Computed values

Task: estimate the CCSD(T)//PBE0-D3(BJ) result for the gas-phase reaction GeCl2(OH)2 → GeCl(OH)2 + Cl.
Answer: bond dissociation enthalpy at 298 K 391.1 kJ/mol